Computed values

| Compound | System | Theory | Remark | C$_Q$(⁹¹Zr) [MHz] | Asymmetry parameter η |
|---|---|---|---|---|---|
| m-zirconia | Al-H pair ($\mathrm{Al_{Zr}}$–$\mathrm{H_{i}}$), charge -1, spin 1/2, about C1 symmetry, nucleus: Zr with 7 O at 2.07 to 2.32 Å, 3.32 Å from the atom with the most spin | HSE | not checked against measurements; this charge is never the stable one | -24.7 | 0.23 |